DFT results

crystal & functional & remark & Gibbs free energy change on adsorption (harmonic) at 200 °C and 10 Pa [eV] & Gibbs free energy change on adsorption (harmonic) at 300 °C and 10 Pa [eV] & Gibbs free energy change on adsorption (harmonic) at 400 °C and 10 Pa [eV] \\
\hline
SiHF3/Mo(110) & rev-vdW-DF2 & this method missed its lab check on binding energies; some starts fell apart, so it may be short-lived & 0.88 & 1.09 & 1.30 \\